Calculated properties

| formula | symmetry | system | theory | remark | result |
|---|---|---|---|---|---|
| Sn4S5 | I4/m | biaxially strained by +2.4% in the (110) plane | HSEsol | doubtful: the cells may differ in a second way, such as a distortion that only some of them made, so their differences needn't come from the stated change; without LO-TO splitting | highest optical phonon frequency at Γ 263 cm^-1 |
| InGa4P4Sb | R3m | - | hybrid DFT (HSE06) | - | electron band mass 0.16 m0 |